Simulation summary

Compound; Symmetry; System; Theory; Remark; Substitutional energy [eV]
Y5SnSe4; I4/m, tetragonal; I_{Se} center, 1 in 12; r2SCAN+SOC; doubtful: it includes the strain energy of another functional's geometry; 2.40
GaGeO3; P-31m, trigonal; Al_{Ga} center, 1 in 6; HSE06; doubtful: it includes the strain energy of another functional's geometry; -3.13
Cd3Hg3S2Te4; Pm; Se substituting for Te (site 2 of 4), 1 in 8; r2SCAN+D3(BJ)-ATM+SOC; -; -0.25
In5Sn2Bi5; C2/m, monoclinic; Ge_{Bi} center (12-fold site), 1 in 15; BEEF-vdW; doubtful: it includes the strain energy of another functional's geometry; 0.60
LiAlPb2O6; R3, rhombohedral; Hg_{Li} center, 1 in 4; PBEsol; -; 3.72
Y3Sc3In2N8; Pm, monoclinic; Ge_{In} center (site 1 of 2), 1 in 4; r2SCAN+rVV10; -; 1.35
Sc4IrPt2Zn; R-3m, rhombohedral; La_{Sc} center (8-fold site), 1 in 16; LDA; doubtful: it includes the strain energy of another functional's geometry; 1.33
Y5CuTe4; I4/m, tetragonal; Au_{Cu} center, 1 in 4; r2SCAN+SOC; doubtful: it includes the strain energy of another functional's geometry; -1.73
hcp nickel; P6_3/mmc, hexagonal; Mn_{Ni} center, 1 in 36; PET-OMat-S (machine-learned potential); -; -0.47
aluminum antimonide; F-43m, cubic; Au_{Al} center, 1 in 27; AM05; doubtful: it includes the strain energy of another functional's geometry; 1.11
Cu2SnTe3; Cm, monoclinic; Ag_{Cu} center, 1 in 10; BEEF-vdW; doubtful: it includes the strain energy of another functional's geometry; 0.08
tetraarsenic triselenide; R-3m, rhombohedral; P_{As} center (3-fold site), 1 in 28; PET-OMat-S (machine-learned potential); doubtful: it includes the strain energy of another functional's geometry; 0.23
CaBiS2Br; C2/m; As substituting for S (4-fold site), 1 in 12; r2SCAN+D3(BJ)-ATM; doubtful: it includes the strain energy of another functional's geometry; 2.52
SnGeSi3; R-3m; Sb substituting for Sn, 1 in 6; PBEsol; doubtful: it relaxed to a cell whose proportions differ from the given one's by over 8%; 0.48
tritin tetroxide; P2_1/c, monoclinic; Au_{Sn} center (3-fold site), 1 in 12; HSE06; doubtful: it includes the strain energy of another functional's geometry; 4.54
α-germanium telluride; -; Na_{Ge} center, 1 in 16; MACE-MPA-0 (machine-learned potential); -; -1.29
AlB3N4; P-43m, cubic; Si_{B} center, 1 in 12; SCAN; doubtful: it includes the strain energy of another functional's geometry; 2.86
BaMgPdZn; R3m, rhombohedral; In_{Mg} center, 1 in 8; r2SCAN; -; -0.35
SrAuAs; P-6m2; Cu substituting for Au (site 2 of 2), 1 in 12; r2SCAN; -; 0.43
niobium diselenide; P6_3/mmc, hexagonal; Br_{Se} center (site 2 of 2), 1 in 32; HSE06+D3(BJ); doubtful: the cells may differ in a second way, such as a distortion that only some of them made, so their differences needn't come from the stated change; -0.79
Pd3AuSb8; R-3, rhombohedral; In_{Sb} center (next to 1 Au, 2 Pd and 1 Sb), 1 in 16; r2SCAN; -; 0.13
zeta-Cu10Sn3; P6_3/m, hexagonal; In_{Sn} center, 1 in 6; HSE06; doubtful: it includes the strain energy of another functional's geometry; -0.18
Rb2K2HgP2; R-3m, rhombohedral; S_{P} center, 1 in 8; PBEsol; -; -0.78
BaCuSeF; P4/nmm, tetragonal; Cl_{F} center, 1 in 8; r2SCAN; -; 3.00